At the ωB97M-V//ωB97X-D3(BJ) level, dissociative electron ionisation of an isolated PtBr2(CO) molecule giving neutral PtBr(CO), Br⁺ and 2 outgoing electrons (remark: not checked against measurements; includes a large, rough spin-orbit shift) shows a thermochemical threshold at 0 K of 13.63 eV.

At the B2GP-PLYP-D3(BJ)//ωB97X-D3(BJ) level, electron-impact dissociative attachment of SiHClI2 gas forming SiHI2 and Cl⁻ (remark: not checked against measurements) shows a thermochemical threshold at 0 K of 0.88 eV.